First-principles data

ordered Cs₀.₄K₁.₆UO₄ (I4/m); r2SCAN, of the electrons alone, at long wavelengths; Δn 0.227; refr. index 1.910
Na2BrO(ClO2) (Pm); r2SCAN; calculated band gap 0.52 eV